Computed values

Sn3CdO4 (space group Amm2, no. 38) / HSE06 hybrid DFT (remark: doubtful: it includes the strain energy of another functional's geometry) / ΔE_f: -1.10 eV/atom